DFT results

| compound | symmetry | system | method | result |
|---|---|---|---|---|
| CsCl-type HgLi | - | in the LiIn lattice | DFT-PBEsol | electronic DOS in a window of about ±0.2 eV centered on the Fermi energy 0.313 states/eV per atom; ⟨vF⟩ 11.51 10⁵ m/s |
| rhombohedral Sn4P3 | R-3m, rhombohedral | +1.5% strain along the [11-20] axis, no transverse cell relaxation | DFT-PBE | electronic DOS in a window of about ±0.2 eV centered on the Fermi energy 0.325 states/eV per atom; ΔE vs. the undeformed cell 1.663 meV/atom; σ_uniaxial (tensile > 0) 1.500 GPa |
| C15 W2Zr | - | uniaxially strained by +2.4% along [111] | DFT-PBEsol | electronic DOS in a window of about ±0.2 eV centered on the Fermi energy 0.456 states/eV per atom; ΔE vs. the undeformed cell 8.149 meV/atom; σ_uniaxial (tensile > 0) 6.184 GPa |
| monoclinic C3Si5 | Cm, monoclinic | at 8 GPa | DFT-r2SCAN | electronic DOS in a window of about ±0.2 eV centered on the Fermi energy 0.281 states/eV per atom |
| hexagonal NbTa2N3 | P-6, hexagonal | +1% biaxial strain in (0001), no Poisson relaxation | DFT-PBEsol | electronic DOS in a window of about ±0.2 eV centered on the Fermi energy 0.108 states/eV per atom; ΔE vs. the undeformed cell 5.057 meV/atom; average in-plane stress (tensile positive) 7.319 GPa |
| monoclinic ZrHfCN | P2/m, monoclinic | - | rev-vdW-DF2 | electronic DOS in a window of about ±0.2 eV centered on the Fermi energy 0.253 states/eV per atom |
| Ta5VC4 | P-3m1 | - | DFT-PBEsol | electronic DOS in a window of about ±0.2 eV centered on the Fermi energy 0.638 states/eV per atom |
| hcp Ru | P63/mmc, hexagonal | - | WC | electronic DOS in a window of about ±0.2 eV centered on the Fermi energy 0.810 states/eV per atom |